When IrSrCsH$_{6}$ in F$\bar{4}$3m, cubic is calculated with PET-OMat-S+D3(BJ) (machine-learned potential), the lowest q = 0 optical phonon frequency ν$_{opt}$ (minus sign if imaginary) is 76.55 cm^-1.

We ran SCAN on SnHfO$_{4}$ in Cmmm, orthorhombic (at 6 GPa) and found that its theoretical band-gap energy is 3.2 eV.